Crystal  Case  Theory  Remark  Dissociation energy at 0 K [eV]
TiCl2I⁺ → I⁺ + TiCl2 in the gas phase  -  ωB97M-V//ωB97X-D3(BJ)  not checked against measurements; includes a large, rough spin-orbit shift; unsure, as CCSD(T) disagrees  4.16
AgCl⁺ → Cl⁺ + Ag (gas phase)  -  ωB97M-V//ωB97X-D3(BJ)  not checked against measurements  6.46
gas-phase dissociation Hf(tBu)Cl3⁺ → Hf(tBu)Cl2 + Cl⁺  -  ωB97M-V//ωB97X-D3(BJ)  not checked against measurements  10.21
reaction GaBr3(CO)⁺(g) → GaBr3⁺(g) + CO(g)  -  ωB97M-V//ωB97X-D3(BJ)  not checked against measurements  0.65
bond cleavage in gaseous SiH2FI⁻ yielding SiHFI⁻ and a neutral H atom  -  ωB97M-V//ωB97X-D3(BJ)  not checked against measurements  1.84
gas-phase dissociation Si(NMe2)2(OH)⁻ → Si(NMe2)(OH) + NMe2⁻  -  ωB97M-V//ωB97X-D3(BJ)  not checked against measurements  2.45
gas-phase dissociation La(tBu)Cl2⁺ (rearranged) → La(tBu)Cl⁺ (rearranged) + Cl  -  ωB97M-V//ωB97X-D3(BJ)  not checked against measurements  3.52
gas-phase dissociation AlCpH⁺ → AlH⁺ + Cp  -  ωB97M-V//ωB97X-D3(BJ)  not checked against measurements  4.99
gas-phase dissociation MoCl3(NCMe)2⁺ → MoCl2(NCMe)2⁺ + Cl  NCMe: acetonitrile  ωB97M-V//ωB97X-D3(BJ)  not checked against measurements  3.50
removal of one neutral chlorine atom from TiCl3(NH3)⁺ in vacuum to leave TiCl2(NH3)⁺  -  ωB97M-V//ωB97X-D3(BJ)  not checked against measurements; unsure, as CCSD(T) disagrees  3.68
gas-phase elimination of the NH2⁻ anion from Mo(NH2)3⁻ to leave Mo(NH2)2  -  ωB97M-V//ωB97X-D3(BJ)  not checked against measurements  3.21
anion dissociation (CHBr3⁻ → CBr3 + H⁻, gas phase)  -  ωB97M-V//ωB97X-D3(BJ)  not checked against measurements  4.26